Compound & Symmetry & Case & Functional & Result \\
\hline
tetragonal CaCu4Zn4(101) & I4/m, no. 87 & 15.1 Å film & HSE06 hybrid DFT & WF 4.05 eV \\
BaAgF6 & C2/m & (010) surface, 3.8 Å film & r2SCAN meta-GGA & surface energy σ 0.25 J/m^2 \\
tetragonal Ta2WMn(110) & P4/mmm, no. 123 & 4.4 Å film & GGA-PBEsol & surface energy σ 3.06 J/m^2 \\
tetragonal Zr2Rh2In(100) & P4/mbm, no. 127 & 7.5 Å film & r2SCAN+D3(BJ)-ATM+SOC & WF 3.58 eV \\